[B3LYP-D4/C-PCM] the intermediate in the aqueous cleavage of the Si-O bond of Si-OH at a corner of the cube Si8O12, whose other corners bear H (a cluster model of SiO2) by water (helped by H3PO4), 3 further explicit waters, etchant at 1 mol/L, associative path; at this point: adduct (remark: a structure keeps a stray imaginary mode): Si-O distance (bond to the leaving group) = 1.947 Å
[r2SCAN-D4//ωB97X-D3(BJ)] ReF6···HN(CH3)2 reactant complex on the gas-phase protonolysis pathway to Re(N(CH3)2)F5 + HF, spin doublet (remark: not checked against measurements; strong spin-orbit coupling is left out): enthalpy at 298 K relative to the separated reactants = -82.9 kJ/mol
[PBEsol on HSE06 geometries] 4H-silicon carbide, Rh substituting for Si, 4H polytype, charge 0, spin 1/2, on the hexagonal site of Si, about Cs symmetry, nucleus: Rh with 4 C at 1.98 to 2.06 Å, part of the defect and with the most spin (remark: transition-metal guests' couplings missed their lab check; the orbital term is left out, and may be large): isotropic ¹⁰³Rh hyperfine coupling a = 8.51 MHz, axial ¹⁰³Rh hyperfine coupling b (A∥ = a + 2b) = -20.2 MHz
[rev-vdW-DF2] Rh(100) with adsorbed CHCCCH: shortest bond from adsorbate C to surface Rh = 2.08 Å, C-H bond length within the adsorbate = 1.10 Å, longest C-C bond length within the adsorbate = 1.40 Å
[DFT-HSE06] trivalent Si center back-bonded to two Si atoms and one O atom near the Si(001)/SiO2 interface, 1.2 Å into the Si from interface 1, total charge 0, reaction: Si• + NH3 → Si-NH2 + H (remark: one path at one site in one model; the bonds that change differ from those named; the released atom ends up bonded, not free; only one step of a longer route, starting from an intermediate; not checked against measurements): energy of the transition state relative to the neutral dangling bond alone and NH3 in the gas = 0.31 eV
[transition-state theory with Eckart tunneling on CCSD(T)//ωB97X-D3(BJ)] gas-phase proton-transfer reaction WH(O)2Cl + H2 → WH2(O)2 + HCl (remark: the same calculation in ωB97M-V missed its lab check on rates; its basis overbinds saddles with such heavy atoms, so the barrier is probably too low): log10 of the rate constant in cm³ molecule⁻¹ s⁻¹ (100 °C, high-pressure limit) = -31.5, log10 of the rate constant in cm³ molecule⁻¹ s⁻¹ (200 °C, high-pressure limit) = -27.4, log10 of the rate constant in cm³ molecule⁻¹ s⁻¹ (300 °C, high-pressure limit) = -24.7, log10 of the rate constant in cm³ molecule⁻¹ s⁻¹ (400 °C, high-pressure limit) = -22.8
[LAK on r2SCAN geometries] nitrogen-doped CdTe (F-43m) with a dopant concentration of 9.0×10²⁰ atoms/cm³ (6.25% of the tellurium replaced), regular array of uncharged dopant atoms, r2SCAN+rVV10-optimized cell of the undoped host, spin-orbit effects omitted (remark: the same calculation in HSE06 missed its lab check): computed change in the band gap on doping (between the host-like band edges) = -0.384 eV
[PBEsol on rescaled r2SCAN geometries] Ru2Al3 (#139), Ar at an interstitial site, at 1 bar Ar, assuming no compound formation (remark: not checked against measurements; the small cell strains the interstitial, raising its energy): log10 of the solubility in Ar atoms per host atom (100 °C) = -149.3, log10 of the solubility in Ar atoms per host atom (400 °C) = -86.0, log10 of the solubility in Ar atoms per host atom (800 °C) = -56.7